{"formula": "[Au(NH₃)₄]³⁺ in aqueous solution", "case": "SP-4 geometry, singlet spin state", "xc": "ωB97M-V/SMD//B3LYP-D4 with no outer waters", "Wiberg bond order of the Au–NH3 bond": 0.43}